Simulation summary

- Te segregated at the Σ5 (210)[001] symmetric tilt grain boundary in fcc Cu, most stable site, one solute atom per 0.86 nm²: r²SCAN shortest Te-Cu distance from the solute 2.71 Å, Bader charge of the Te solute -0.15 e, Voronoi volume of the Te solute 15.0 Å³